* PdCaBa [P2₁/m]: r2SCAN nearest-neighbour bond length d(Ca–Pd) 2.97 Å, nearest-neighbour bond length d(Ba–Pd) 3.09 Å
* GaInZn₄O₇ [P6₃/mmc]: r2SCAN V_zz(In) 6.83 ×10²¹ V/m², asymmetry parameter η of the In EFG tensor 0.00, abs(C_Q) for In 127 MHz, highest nuclear quadrupole resonance frequency of indium 21.2 MHz, V_zz(Ga) -4.35 ×10²¹ V/m², asymmetry parameter η of the Ga EFG tensor 0.00